compound  symmetry  method  result
monoclinic copper scandium telluride CuScTe2  C2/m, no. 12  r²SCAN+rVV10  modulus of the scandium nuclear quadrupole coupling e²Qq/h 1.72 MHz; highest ν_NQR(Sc) 0.349 MHz
monoclinic As1 Ca1 S3  P21/c, no. 14  r²SCAN  modulus of the arsenic nuclear quadrupole coupling e²Qq/h 7.33 MHz; highest ν_NQR(As) 3.73 MHz
BaCaLa2Ni  P4/mmm  r²SCAN  modulus of the calcium nuclear quadrupole coupling e²Qq/h 5.78 MHz; highest ν_NQR(Ca) 1.24 MHz; electric field gradient Vzz at La -5.17 ×10²¹ V/m²; EFG asymmetry parameter η at the La site 0.77; modulus of the lanthanum nuclear quadrupole coupling e²Qq/h 25.7 MHz; highest ν_NQR(La) 5.17 MHz
triclinic C13H9ClN2O2S  P-1, no. 2  r²SCAN+rVV10  modulus of the chlorine nuclear quadrupole coupling e²Qq/h 68.5 MHz; highest ν_NQR(Cl) 34.3 MHz
orthorhombic lanthanum ruthenium rhodium boride LaRu2RhB2  Cmmm, no. 65  r²SCAN  modulus of the boron nuclear quadrupole coupling e²Qq/h 0.294 MHz; highest ν_NQR(B) 0.152 MHz
hexagonal As1 C1 Hf1 Nb1  P-6m2, no. 187  r²SCAN  modulus of the niobium nuclear quadrupole coupling e²Qq/h 13.5 MHz; highest ν_NQR(Nb) 2.25 MHz; electric field gradient Vzz at C 0.01 ×10²¹ V/m²
tetragonal lanthanum yttrium zirconium oxide LaY2ZrO  P4/mmm, no. 123  r²SCAN  modulus of the oxygen nuclear quadrupole coupling e²Qq/h 0.485 MHz; highest ν_NQR(O) 0.145 MHz
tetragonal La-Zr-Rh compound LaZrRh  P4/nmm, no. 129  r²SCAN  modulus of the zirconium nuclear quadrupole coupling e²Qq/h 26.0 MHz; highest ν_NQR(Zr) 7.80 MHz; electric field gradient Vzz at Rh 5.38 ×10²¹ V/m²; EFG asymmetry parameter η at the Rh site 0.00